Simulation summary

Within r2SCAN+rVV10, O-site S (next to 2 Al and 2 Ga) in orthorhombic CuGa3Al2O8 in Imm2 (sublattice concentration 1/16) is found to have a substitutional energy of 3.7 eV.
Sc-site Nb in tetragonal ScCuGa2 in P4/mmm (sublattice concentration 1/8) was studied in PET-MAD-S 1.6 (machine-learned potential), where its substitutional energy equals 0.2 eV.
Cu-site Cd (site 2 of 4) in tetragonal Pd2AuCu9 in P4/mmm (sublattice concentration 1/36) was studied in r²SCAN, where its substitutional energy equals -0.1 eV.
Within GAM, In substituting for Au (site 1 of 3) in Ba2Au4Sn3Sb in C222 (1 in 12) (remark: doubtful: it includes the strain energy of another functional's geometry) is found to have a substitutional energy of 0.3 eV.